Calculated properties

1. amorphous Si70Al24B6 oxynitride with 68% N: r2SCAN+rVV10 (remark: a learned potential made the glass) electronic dielectric constant 3.56, static dielectric constant 8.33
2. a-Ge–Te–Se (11 at.% Ge, 23 at.% Te and 66 at.% Se): r2SCAN+rVV10 (remark: a learned potential made the glass) density 4.63 g/cm³
3. a-Si0.51B0.37P0.12Ox: r2SCAN+rVV10 (remark: a learned potential made the glass) electronic dielectric constant 2.18, static dielectric constant 3.88
4. amorphous sodium-silicon-oxygen (22.2 at.% Na, 22.2 at.% Si and 55.6 at.% O), chromium replacing silicon: HSE06 (remark: this method failed its lab check; a learned potential made the glass; HSE06 spreads holes too much in silica) standard deviation over sites of the transition level above valence band (+1/0) 0.58 eV, standard deviation over sites of the transition level above valence band (0/-1) 0.45 eV, standard deviation over sites of the transition level above valence band (-1/-2) 0.46 eV
5. a-In0.35Sn0.35Mg0.3Ox: r2SCAN+rVV10 (remark: a learned potential made the glass; this method failed its lab check; its conductivities tend to be low) Allen-Feldman thermal conductivity (600 K) 0.941 W/(m K)
6. a-Sn–Ge–Se (15 at.% Sn, 21 at.% Ge and 64 at.% Se): r2SCAN+rVV10 (remark: a learned potential made the glass) mean Born charge (Ge) 2.50 e, mean Born charge (Se) -1.52 e, mean Born charge (Sn) 2.95 e
7. amorphous scandium-oxygen (40 at.% Sc and 60 at.% O), hafnium replacing scandium: HSE06 (remark: this method failed its lab check; a learned potential made the glass; the carrier often lies away from the defect) standard deviation over sites of the transition level above valence band (+1/-1) 0.12 eV
8. a-Ta0.7Hf0.22Nb0.08Ox: r2SCAN+rVV10 (remark: a learned potential made the glass; this method failed its lab check; its conductivities tend to be low) Allen-Feldman thermal conductivity at 300 K 0.678 W/(m K), thermal diffusivity at 300 K 0.305 mm²/s
9. a-Ge–Te–Se (42 at.% Ge, 29 at.% Te and 29 at.% Se): r2SCAN+rVV10 (remark: a learned potential made the glass; this method failed its lab check; its conductivities tend to be low) Allen-Feldman thermal conductivity (100 K) 0.144 W/(m K), Allen-Feldman thermal conductivity (150 K) 0.152 W/(m K), Allen-Feldman thermal conductivity (200 K) 0.155 W/(m K), Allen-Feldman thermal conductivity (250 K) 0.156 W/(m K), Allen-Feldman thermal conductivity (400 K) 0.158 W/(m K), Allen-Feldman thermal conductivity (500 K) 0.159 W/(m K)
10. a-Si-Ca-O-N (cation ratio Si:Ca = 87:13, N/(N+O) = 0.14): r2SCAN with HSE06's shift (remark: a learned potential made the glass) computed Tauc gap 5.845 eV, refractive index at 633 nm 1.560
11. amorphous As35Ge13Se52: r2SCAN+rVV10 (remark: a learned potential made the glass) density 4.34 g/cm³
12. a-Ge–As–Se (18 at.% Ge, 27 at.% As and 55 at.% Se): r2SCAN+rVV10 (remark: a learned potential made the glass) density 4.32 g/cm³